DFT results

[SevenNet-l3i5+D3(BJ) (machine-learned potential)] Hf₂Te₃SCl₄ (Cm, no. 8): formation energy = -1.26 eV per atom
[PBEsol+D3] PbLi₂MgS₄ (I4̄2m, no. 121) (remark: doubtful: it includes the strain energy of another functional's geometry): formation energy = -0.99 eV per atom
[r²SCAN+SOC] PdNaSb (P6₃/mmc, no. 194): formation energy = -0.43 eV per atom
[HSE06] Ta₃Sb₄ (I4/mmm, no. 139) (remark: doubtful: it includes the strain energy of another functional's geometry): formation energy = -0.06 eV per atom